DFT-HSE06 predicts that a film, in (100) orientation, of MgPt$_2$In intermetallic (about 8 Å thick ({110} on the underlying tetragonal axes)) (remark: doubtful) has a density of states within about 0.2 eV of the Fermi energy of 0.329 states/eV per atom.